Simulation summary

Calculations on the reaction Cl* + H* → HCl(g) (recombinative desorption) at neighbouring atoms of two dimers in one row (Ge-Cl and Ge-H) on otherwise clean Ge<sub>0.875</sub>Sn<sub>0.125</sub>(001)-(2×1) coherently strained to Ge (−1.9% strain) (periodic surface cell, 2.56 nm²) with transition-state theory on rev-vdW-DF2//r2SCAN+rVV10 (remark: r2SCAN+rVV10 missed its lab check on barriers; a state with two lone dangling bonds may have a lower, spin-polarized form; one random arrangement of the alloy; the products lie above the transition state; the saddle may be that of another motion) yield a base-10 logarithm of the barrier-crossing rate constant in s⁻¹ at 300 °C of 3.5, a base-10 logarithm of the barrier-crossing rate constant in s⁻¹ at 400 °C of 5.1 and a base-10 logarithm of the barrier-crossing rate constant in s⁻¹ at 500 °C of 6.3.